Calculated properties

PBE0-D3(BJ)/SMD//B3LYP-D4 run on aqueous cleavage of the Si-O bond of Si(OH)2-O in the ring Si(OH)2O(SiH2O) (a cluster model of strained SiO2) by F⁻ with NH4⁺, associative route in 1 M pre-associated etchant with 3 extra explicit solvent waters (remark: this method missed its lab check) finished: Gibbs free energy of the reactant complex relative to the separated reactants at 25 °C = 2.4 kJ mol⁻¹, Gibbs energy of activation Δ‡G for TS1 measured from the isolated reactants (formation of the Si-F bond, 25 °C) = 22.5 kJ mol⁻¹, free energy ΔG of the reaction intermediate referenced to infinitely separated reactants (adduct, 25 °C) = -30.8 kJ mol⁻¹, relative free energy of TS2 at 25 °C (Si-O cleavage, separated reactants taken as zero) = -25.9 kJ mol⁻¹, G(product complex) − G(separated reactants) at 25 °C = -81.4 kJ mol⁻¹
r2SCAN on HSE06 geometries run on monoclinic Ga₂O₃, Bi incorporated on the Ga sublattice, charge +1, spin 1/2, on the Ga site with 6 O at a mean 2.00 Å, about Cs symmetry, nucleus: O with 3 Ga at 1.89 to 2.13 Å and 1 Bi at 2.20 Å, 2.2 Å from the atom with the most spin (remark: in a test radical the isotropic part was over 25% off the all-electron value) finished: isotropic ¹⁷O hyperfine constant A_iso = -48.1 MHz, ¹⁷O dipolar hyperfine coupling T (A∥ = a_iso + 2T) = -17.0 MHz
DFT-PBEsol run on α-cristobalite SiO2(101) with 4.9 single silanols per nm², band of the torsion of OH bonded to Si (one mode per cell) at the reacting site before the step Hf-O-H* + SiMe3(NMe2) → Hf-O-SiMe3* + HNMe2 (earlier: HfCl4 binds at O-H and loses Cl as HCl, then H2O replaces the grafted group's Cl with OH, releasing HCl (three times)), 1.6 nm² cell (remark: such values missed their lab check in r2SCAN+rVV10) finished: harmonic wavenumber = 869 cm⁻¹
rev-vdW-DF2//r2SCAN+rVV10 run on cubic bixbyite In₂O₃(111) with a hydroxylated surface of 3.4 bridging OH/nm², etch step *In + *OH + HF(g) + HF(g) → *In-F + HF(g) + H2O(g) (HF turning OH into H2O, with a second HF as the proton's relay), 1.78 nm² supercell (remark: not checked against measurements; includes a rearrangement after desorption) finished: total desorption energy of the two gaseous products = 1.66 eV
HSE06 + one-dimensional multiphonon theory run on 4H-SiC, vacancy–Ti defect pair (V_{Si}–Ti_{Si}), at the h site of Si and the k site of Si, spin moment 2 μB in charge state -2 and 1 μB in charge state -3 (remark: from an extrapolated curve; such values missed their lab check badly, and real capture can be far faster) finished: direct multiphonon electron capture cross-section at 300 K, charge state -2 = 9.2e-20 cm², direct multiphonon electron capture cross-section at 150 K, charge state -2 = 7.6e-21 cm², direct multiphonon electron capture cross-section at 450 K, charge state -2 = 3e-19 cm², electron capture coefficient Cn at 300 K by direct multiphonon capture, initial charge state -2 = 1.8e-12 cm³/s, local Arrhenius activation energy of the electron-capture cross-section σn at about 300 K, trap charge -2 before capture = 0.08 eV
DFT-r2SCAN run on ZrC (space group Fm-3m), Ag migration by the vacancy mechanism, on Zr's site, paired with a vacancy of Zr (remark: not checked against measurements; a lower resting form isn't counted) finished: solute–vacancy binding enthalpy at 0 K (positive when the pair is bound) = 3.01 eV
DFT-HSE06 run on rhombohedral BaTiO3 (space group R3m), W on Ba's site (remark: spin-orbit coupling matters here, and is left out; less sure for a partly filled d or f shell; a charge may not be stable; the host's gap is unsure) finished: (+4/+3) charge transition level above the VBM = 2.98 eV, (+4/+3) charge transition level below the CBM = 1.18 eV, (+3/+2) charge transition level above the VBM = 3.17 eV, (+3/+2) charge transition level below the CBM = 0.99 eV
PBEsol ΔSCF on r2SCAN+rVV10 geometries run on bare NiAl(110), C atom (in a molecule with no bond to the surface; bonded to 3 C and Pt) of intact adsorbed Pt(MeCp)Me3, coverage 1.08 per nm² (remark: its lab check passed, but had no case like this; a charge-transfer final state, so the main line may lie higher) finished: EB(C 1s) (EF = 0, calibrated to one experimental line) = 285.12 eV
DD-PBE0 on HSE06 geometries run on beta-Si₃N₄, Ir interstitial, charge 0, spin 1/2, about C1 symmetry, nucleus: Si with 4 N at 1.74 to 1.82 Å and 1 Ir at 2.34 Å, 2.34 Å from the atom with the most spin finished: spin density integrated over the atom's Voronoi cell = -0.004 electrons
HSE06 on r2SCAN geometries run on non-crystalline In-Zn oxide of metal composition In:Zn = 1:5, Zn atom (bonded to 4 O; 3.85 Å from the defect) (the lower in coupling of 2 such) at two interstitial H from a split H2 (charge 0; as one H on metal and a hydroxyl; the metals nearest to either H are Zn at 1.6 Å, Zn at 2.4 Å, Zn at 2.5 Å, In at 2.6 Å and In at 2.7 Å) (remark: such values missed their lab check; a learned potential made the glass; includes a lasting rearrangement of the glass) finished: ⁶⁷Zn C_Q = 19.7 MHz
RPBE on rescaled r2SCAN geometries run on excess sulfur atom in a-Ru₅₀Ta₅₀, averaged over cells, most stable site half occupied in equilibrium with ideal triplet S₂ gas (remark: not checked against measurements; a learned potential made the glass) finished: base-10 logarithm of the gas pressure in bar at 25 °C = -39.8, base-10 logarithm of the gas pressure in bar at 100 °C = -29.7, base-10 logarithm of the gas pressure in bar at 400 °C = -12.1
ωB97X-D3(BJ) run on gaseous Mn(NH2)(CO)3⁺, sextet, cation of: amidotricarbonylmanganese (remark: a ground state's spin is unsure) finished: R_Mn–N = 1.869 Å, shortest Mn–C bond length (central atom to ligand) = 2.294 Å, longest centre–ligand distance r_max(Mn–C) = 2.326 Å, angle subtended at Mn by two C atoms = 104 degrees, smallest C–Mn–N bond angle = 109 degrees, ∠(C–Mn–N)_max = 119 degrees
r2SCAN+rVV10 run on a free-standing (110) film of 8 cation layers cut from tetragonal (P42/nmc) HfO2, indexed on a 3.6 × 3.6 × 5.2 Å cell, bare (remark: not checked against measurements; it may have no barrier to the lower form; only metastable) finished: absolute vacuum-level difference between the two surfaces = 0.07 eV
ωB97M-V/SMD//B3LYP-D4 run on the aqueous cleavage of the Si-Si bond of SiH(OH)-SiH2 in the ring SiH(OH)(SiH2)4 (a cluster model of amorphous silicon) by OH⁻, 3 further explicit waters, etchant at 1 mol/L, associative path (remark: this method missed its lab check) finished: gas-phase electronic contribution to the activation free energy at 25 °C = 64.1 kJ mol⁻¹, implicit solvation term in ΔG‡ (25 °C) = -14.7 kJ mol⁻¹, zero-point correction to the Gibbs free energy barrier at 25 °C = -14.6 kJ mol⁻¹, thermal correction to ΔH‡ at 25 °C (ZPE not included) = -0.7 kJ mol⁻¹, entropic contribution (−TΔS‡) to the Gibbs free energy of activation at 25 °C = 0.8 kJ mol⁻¹
r2SCAN+rVV10 run on Si(110) slab with H atoms on the remaining surface sites, band of the Si-H stretch of SiH bonded to Ge and two Si (one mode per cell) beside the reacting site before the step BH3(g) → BH2* + H* (at two bonded surface atoms (bare Ge and bare Ge)), 1.3 nm² supercell (remark: not checked against measurements) finished: IR intensity per cell with the field normal to the surface = 10 km/mol
PBEsol on rescaled r2SCAN geometries run on Cu (space group Fm3̄m), substitutional Co-F pair (both on Cu sites), 2.09 Å pair in a 108-site cell, parent sites 2.53 Å apart, 4 host atoms common to both first shells (remark: the same calculation in r2SCAN missed its lab check on indium's pairs in Cu and Ag) finished: binding energy of the complex (positive if association is favoured) = -0.035 eV
harmonic transition-state theory on RPBE//rev-vdW-DF2 run on dissociation of adsorbed SiHCl₃ into SiHCl₂* and Cl* on Si-terminated TaSi₂(101̄2) bearing 7.9 CH₃ per nm², 1.53 nm² surface supercell (remark: the surface itself rearranges; the layer rearranges into a higher form than its reference, and a lower one may exist; an adsorbed state may be short-lived; the layer has a lower arrangement that the search missed; the barrier may be too high, as the path starts above the reactants' lowest state; the barrier may be too low, as DFT didn't follow the whole path) finished: log10 kb (s⁻¹ per site, unit coverages) at 300 °C = 5.4
optB88-vdW//rev-vdW-DF2 run on deposition of Al₃Ta(s) from TaI₅(g) and 3 Al(CH₃)₃(g), releasing 2 C₂H₆(g) and 5 CH₃I(g) (remark: this method missed its lab check, putting depositions too far uphill) finished: ZPE-uncorrected reaction energy (electronic energies only) = 1.54 eV, ΔG_rxn (200 °C, each gas at 1 bar) = 0.77 eV, ΔG_rxn (300 °C, each gas at 1 bar) = 0.59 eV, ΔG_rxn (400 °C, each gas at 1 bar) = 0.41 eV
B3LYP-D4/C-PCM run on second transition state in the aqueous cleavage of the Y-O bond of Y(OH)2(H2O)-OSi(OH)3 (a cluster model of a silicate of Y) by F⁻, 3 further explicit waters, etchant at 1 mol/L, a path on which the metal first binds the new group; at this point: Y-O breaks finished: Y-O bond distance (bond to the leaving group) = 3.058 Å, magnitude of the imaginary frequency ν‡ = 62 cm⁻¹
DFT-r2SCAN run on Au (space group Fm3̄m), freestanding 5 nm thick membrane with (111) surface orientation, made, 21 atomic layers thick, [101̄] transport at 300 K, states projected onto atom-centered spheres finished: fraction of the ballistic conductance carried by layer 1 from the top = 5.1 %, fraction of the ballistic conductance carried by layer 2 from the top = 4.7 %, fraction of the ballistic conductance carried by layer 3 from the top = 4.7 %, fraction of the ballistic conductance carried by layer 4 from the top = 4.7 %, fraction of the ballistic conductance carried by layer 5 from the top = 4.7 %, fraction of the ballistic conductance carried by layer 6 from the top = 4.7 %
r2SCAN ΔSCF run on amorphous multicomponent oxide with In, Ga and Zn cations in a mole ratio of 1:1:4, O atom (of a hydroxyl; neighbours Zn at 2.04 Å (which has 5 O), Zn at 2.04 Å (4 O), Zn at 2.09 Å (4 O); H at 1.002 Å; 1.0 Å from the defect) at interstitial H (charge -1; as a hydroxyl; nearest metals Zn at 2.3 Å, Zn at 2.5 Å, Zn at 2.5 Å, Zn at 2.6 Å and Ga at 2.9 Å) (remark: a learned potential made the glass; it may ionize in a larger cell; metals trap two of the electrons, and in HSE06 such forms are almost never as stable as charge +1; includes a lasting rearrangement of the glass; without the cell's charged background, about 0.2 eV higher per unit of positive charge) finished: O 1s core-level shift (CLS) from the mean O binding energy in the pristine film = 1.01 eV
TASK run on Si dangling bond (backed by three O) with added O near the interface of SiO2 on Si(110), 4.3 Å into the a-SiO₂ from interface 2 (remark: one site in one model; one charge is only metastable; a lower structure may be missing; the same calculation in HSE06 missed its lab check) finished: 0/-1 trap level above the silicon valence band edge = -0.42 eV
DFT-PBEsol run on diffusion of magnesium along the Σ3 (111)[11̄0] symmetrical tilt grain boundary in body-centered cubic molybdenum (remark: the same calculation in r2SCAN missed its lab check) finished: ΔE_seg (reference: most stable solute site in bulk Mo, negative = segregation favored) = -0.50 eV
r2SCAN on HSE06 geometries run on diamond (C), Mg–Al defect pair (Mg_{C}–Al_{C}), charge +1, spin 1, about C3v symmetry, nucleus: Al with 9 C at 1.78 to 2.11 Å and 1 Mg at 2.12 Å, part of the defect, 3.63 Å from the atom with the most spin (remark: the isotropic part lacks core polarization) finished: ²⁷Al isotropic hyperfine coupling constant = -3.90 MHz, b(²⁷Al) = (A∥ − A_iso)/2 = -0.05 MHz
r2SCAN+rVV10 run on amorphous phase of GeS₂, reaction S-S + HCl → S-Cl + H-S of one molecule with one S-S bond, typical-bond average, N = 3 (remark: this method missed its lab check on reaction energies; a learned potential made the glass; many such bonds gave no path) finished: product-state energy with the free molecule plus empty glass as the zero of energy (negative = more stable) = 0.50 eV
r2SCAN+rVV10 on rev-vdW-DF2 geometries run on bare Ag(111) surface, ordered monolayer of the alkyne C20H38 (R-C≡CH → RCC* + ½ H2, R = octadecyl), 1-molecule cell, 4.63 molecules/nm² (remark: not checked against measurements) finished: grafting energy per molecule from the vapour onto the ungrafted surface (favourable when negative) = -1.73 eV, bare-surface work function Φ0 = 4.53 eV
RPBE at r2SCAN's lattice run on rutile GeO₂ (space group P4₂/mnm), vacancy–N defect pair (V_{O}–N_{O}), C1 geometry, q = -1 finished: average distance between the defect N atom and 3 neighboring Ge atoms = 1.830 Å
B2GP-PLYP-D3(BJ)//ωB97X-D3(BJ) run on gas-phase ion-pair formation e⁻ + RuH(iPr-amd)(CO)2 → RuH(iPr-amd)(CO)⁻ + CO⁺ + e⁻, iPr-amd: N,N'-diisopropylacetamidinato (remark: not checked against measurements) finished: thermochemical onset at 0 K = 14.94 eV
RPBE//rev-vdW-DF2 run on elementary step CH₃CH(CH₃)OH(ad) → CH₃CH(CH₂)OH(ad) + H(ad) on acac-modified Rh(111) (ligand density 1.9 nm⁻²), 1.57 nm² cell, acac: acetylacetonate (remark: the reactant is unbound in this method, so this means little) finished: activation barrier relative to the adsorbed reactant = 0.97 eV
r2SCAN+rVV10 run on intralayer Nb interstitial in free-standing monolayer 2H-MoS₂ (remark: the same atoms are lower as another defect; not checked against measurements) finished: binding energy of the free neutral atom to the sheet (positive if bound) = 2.61 eV
ωB97M-V/SMD//B3LYP-D4 run on aqueous cleavage of the In-O bond of In(OH)₂(H₂O)-OSn(OH)₃ (a cluster model of an oxide of In, Ga, Zn or Sn, such as IGZO or ITO) by HF, 3 extra explicit H2O, [etchant] = 1 M, incoming ligand coordinates to the metal first (remark: this method missed its lab check; the metal has fewer neighbors than in many solids, so may react far more easily than its film; the metal may hold too few waters; ωB97M-V's barriers on metals are below measured ones; forms with a further bridge, which can be much lower, were left out) finished: per-bond log10 TST rate (rate in s⁻¹) for 1 M etchant at T = 25 °C = 4.5
HSE06//r2SCAN+rVV10 run on surface obtained from clean α-Al₂O₃(11̄02) by exchanging 6.6 O/nm² for 2 F apiece, reaction O(surface) + 2 HF(g) → 2 F(surface) + H2O(g), surface unit cell of 1.22 nm² (remark: not checked against measurements; a rebuilt layer, which a real surface needn't reach) finished: coverage-averaged reaction energy, 0 → this coverage = -2.01 eV, incremental reaction energy, averaged from 4.1 per nm² up to this coverage = -1.88 eV